First-principles data

[r2SCAN+U] AgCuF4 (P2_1/c) (remark: without scattering by spins): lattice thermal conductivity along the a axis at 300 K from the Boltzmann transport equation with r2SCAN+U = 2.81 W/m·K, lattice contribution to the thermal conductivity along b at 300 K (Peierls–Boltzmann equation, r2SCAN with a Hubbard U correction) = 2.22 W/m·K, lattice thermal conductivity along the c axis at 300 K (BTE, r2SCAN+U) = 1.86 W/m·K, largest principal value of the r2SCAN+U BTE lattice thermal conductivity tensor at 300 K = 3.29 W/m·K, directionally averaged isotopically pure lattice thermal conductivity κ_lat at 300 K from the Boltzmann transport equation with r²SCAN+U = 2.42 W/m·K
[r2SCAN+U] Mg2Sn3O8 (P63mc): lattice thermal conductivity along the a axis at 300 K from the Boltzmann transport equation with r2SCAN+U = 14.23 W/m·K, lattice contribution to the thermal conductivity along b at 300 K (Peierls–Boltzmann equation, r2SCAN with a Hubbard U correction) = 14.23 W/m·K, lattice thermal conductivity along the c axis at 300 K (BTE, r2SCAN+U) = 7.28 W/m·K, largest principal value of the r2SCAN+U BTE lattice thermal conductivity tensor at 300 K = 14.23 W/m·K, Λ_50 (r2SCAN+U phonon BTE, 300 K) = 103.0 nm, directionally averaged isotopically pure lattice thermal conductivity κ_lat at 300 K from the Boltzmann transport equation with r²SCAN+U = 12.17 W/m·K
[r2SCAN+U] CuTaO3 (C2/m): lattice thermal conductivity along the a axis at 300 K from the Boltzmann transport equation with r2SCAN+U = 3.50 W/m·K, lattice contribution to the thermal conductivity along b at 300 K (Peierls–Boltzmann equation, r2SCAN with a Hubbard U correction) = 2.38 W/m·K, lattice thermal conductivity along the c axis at 300 K (BTE, r2SCAN+U) = 3.45 W/m·K, largest principal value of the r2SCAN+U BTE lattice thermal conductivity tensor at 300 K = 5.10 W/m·K, Λ_50 (r2SCAN+U phonon BTE, 300 K) = 45.6 nm, directionally averaged isotopically pure lattice thermal conductivity κ_lat at 300 K from the Boltzmann transport equation with r²SCAN+U = 3.10 W/m·K
[r2SCAN+U] K2CoV2O7 (P-421m) (remark: without scattering by spins): lattice thermal conductivity along the a axis at 300 K from the Boltzmann transport equation with r2SCAN+U = 1.28 W/m·K, lattice contribution to the thermal conductivity along b at 300 K (Peierls–Boltzmann equation, r2SCAN with a Hubbard U correction) = 1.28 W/m·K, lattice thermal conductivity along the c axis at 300 K (BTE, r2SCAN+U) = 0.60 W/m·K, largest principal value of the r2SCAN+U BTE lattice thermal conductivity tensor at 300 K = 1.28 W/m·K, directionally averaged isotopically pure lattice thermal conductivity κ_lat at 300 K from the Boltzmann transport equation with r²SCAN+U = 1.06 W/m·K
[r2SCAN+U] Ba4CeMn3O12 (R-3m) (remark: without scattering by spins): lattice thermal conductivity along the a axis at 300 K from the Boltzmann transport equation with r2SCAN+U = 2.92 W/m·K, lattice contribution to the thermal conductivity along b at 300 K (Peierls–Boltzmann equation, r2SCAN with a Hubbard U correction) = 2.92 W/m·K, lattice thermal conductivity along the c axis at 300 K (BTE, r2SCAN+U) = 2.80 W/m·K, largest principal value of the r2SCAN+U BTE lattice thermal conductivity tensor at 300 K = 2.92 W/m·K, directionally averaged isotopically pure lattice thermal conductivity κ_lat at 300 K from the Boltzmann transport equation with r²SCAN+U = 2.89 W/m·K
[r2SCAN+U] Li3Al2CrO6 (C2/m) (remark: without scattering by spins): lattice thermal conductivity along the a axis at 300 K from the Boltzmann transport equation with r2SCAN+U = 18.29 W/m·K, lattice contribution to the thermal conductivity along b at 300 K (Peierls–Boltzmann equation, r2SCAN with a Hubbard U correction) = 17.11 W/m·K, lattice thermal conductivity along the c axis at 300 K (BTE, r2SCAN+U) = 8.83 W/m·K, largest principal value of the r2SCAN+U BTE lattice thermal conductivity tensor at 300 K = 18.29 W/m·K, directionally averaged isotopically pure lattice thermal conductivity κ_lat at 300 K from the Boltzmann transport equation with r²SCAN+U = 14.57 W/m·K
[r2SCAN+U] Ni4Ta2O9 (P-3c1) (remark: without scattering by spins): lattice thermal conductivity along the a axis at 300 K from the Boltzmann transport equation with r2SCAN+U = 8.20 W/m·K, lattice contribution to the thermal conductivity along b at 300 K (Peierls–Boltzmann equation, r2SCAN with a Hubbard U correction) = 8.20 W/m·K, lattice thermal conductivity along the c axis at 300 K (BTE, r2SCAN+U) = 8.18 W/m·K, largest principal value of the r2SCAN+U BTE lattice thermal conductivity tensor at 300 K = 8.20 W/m·K, directionally averaged isotopically pure lattice thermal conductivity κ_lat at 300 K from the Boltzmann transport equation with r²SCAN+U = 8.27 W/m·K
[r2SCAN+U] CaCoTi(AsO4)3 (R3c) (remark: without scattering by spins): lattice thermal conductivity along the a axis at 300 K from the Boltzmann transport equation with r2SCAN+U = 1.52 W/m·K, lattice contribution to the thermal conductivity along b at 300 K (Peierls–Boltzmann equation, r2SCAN with a Hubbard U correction) = 1.52 W/m·K, lattice thermal conductivity along the c axis at 300 K (BTE, r2SCAN+U) = 1.45 W/m·K, largest principal value of the r2SCAN+U BTE lattice thermal conductivity tensor at 300 K = 1.52 W/m·K, directionally averaged isotopically pure lattice thermal conductivity κ_lat at 300 K from the Boltzmann transport equation with r²SCAN+U = 1.50 W/m·K
[r2SCAN+U] dinickel orthosilicate spinel (remark: without scattering by spins): lattice thermal conductivity along the a axis at 300 K from the Boltzmann transport equation with r2SCAN+U = 28.45 W/m·K, lattice contribution to the thermal conductivity along b at 300 K (Peierls–Boltzmann equation, r2SCAN with a Hubbard U correction) = 28.45 W/m·K, lattice thermal conductivity along the c axis at 300 K (BTE, r2SCAN+U) = 28.45 W/m·K, largest principal value of the r2SCAN+U BTE lattice thermal conductivity tensor at 300 K = 28.45 W/m·K, directionally averaged isotopically pure lattice thermal conductivity κ_lat at 300 K from the Boltzmann transport equation with r²SCAN+U = 29.21 W/m·K
[r2SCAN+U] CaTa4VO12 (P1) (remark: without scattering by spins): lattice thermal conductivity along the a axis at 300 K from the Boltzmann transport equation with r2SCAN+U = 4.06 W/m·K, lattice contribution to the thermal conductivity along b at 300 K (Peierls–Boltzmann equation, r2SCAN with a Hubbard U correction) = 4.10 W/m·K, lattice thermal conductivity along the c axis at 300 K (BTE, r2SCAN+U) = 2.85 W/m·K, largest principal value of the r2SCAN+U BTE lattice thermal conductivity tensor at 300 K = 4.46 W/m·K, directionally averaged isotopically pure lattice thermal conductivity κ_lat at 300 K from the Boltzmann transport equation with r²SCAN+U = 3.67 W/m·K
[r2SCAN+U] Cu3MgV4O14 (P1) (remark: without scattering by spins): lattice thermal conductivity along the a axis at 300 K from the Boltzmann transport equation with r2SCAN+U = 1.48 W/m·K, lattice contribution to the thermal conductivity along b at 300 K (Peierls–Boltzmann equation, r2SCAN with a Hubbard U correction) = 1.49 W/m·K, lattice thermal conductivity along the c axis at 300 K (BTE, r2SCAN+U) = 1.85 W/m·K, largest principal value of the r2SCAN+U BTE lattice thermal conductivity tensor at 300 K = 1.86 W/m·K, directionally averaged isotopically pure lattice thermal conductivity κ_lat at 300 K from the Boltzmann transport equation with r²SCAN+U = 1.55 W/m·K
[r2SCAN+U] Cr5(PO4)4 (P-1) (remark: without scattering by spins): lattice thermal conductivity along the a axis at 300 K from the Boltzmann transport equation with r2SCAN+U = 3.30 W/m·K, lattice contribution to the thermal conductivity along b at 300 K (Peierls–Boltzmann equation, r2SCAN with a Hubbard U correction) = 3.69 W/m·K, lattice thermal conductivity along the c axis at 300 K (BTE, r2SCAN+U) = 3.06 W/m·K, largest principal value of the r2SCAN+U BTE lattice thermal conductivity tensor at 300 K = 4.08 W/m·K, directionally averaged isotopically pure lattice thermal conductivity κ_lat at 300 K from the Boltzmann transport equation with r²SCAN+U = 3.45 W/m·K